Computed values

compound & space group & case & method & density of electronic states g(E) within roughly 0.4 eV on either side of the Fermi level [states/eV per atom] \\
\hline
SnPtS₃Te & Cm & As_Te defect (site 1 of 2), site fraction 1/4 & r²SCAN+D3(BJ) & 0.180 \\
TaCu₂ & P6/mmm & Zr_Ta defect, site fraction 1/12 & DFT-r2SCAN & 0.294 \\